First-principles data

[r²SCAN+rVV10] orthorhombic HgPd2 (Immm): states at Fermi level = 0.36 per eV per atom